Simulation summary

| Formula | Case | Method | Remark | ⟨ICOHP⟩ of Cl–Mo bonds, added Cl bound to 3 Mo [eV] | Average covalent bond order ICOBI between Cl and Mo for newly added Cl bonded to 3 Mo |
|---|---|---|---|---|---|
| Mo(110) surface carrying 4.8 adsorbed chlorine atoms per nm², with no termination before adsorption | cell area 0.84 nm² | r²SCAN+rVV10 | from a provisional projection | -2.03 | 0.29 |
| monolayer MoS2, after replacing 5.7 S per nm² by Cl | 1.40 nm² cell | r²SCAN+rVV10 | a rebuilt layer, which a real surface needn't reach; from a provisional projection | -2.27 | 0.32 |